Within RPBE-D3//r2SCAN+rVV10, tBuCOOH adsorbed on amorphous SiO2 with 4.1 OH per nm² (molecular adsorption, coverage 0.69 nm⁻²) (remark: the same calculation in r2SCAN+rVV10 missed its lab check; one small patch, and a learned potential made the glass; the surface is metastable, as it has a lower form) is found to have an adsorption energy (negative if bound) of -1.18 eV.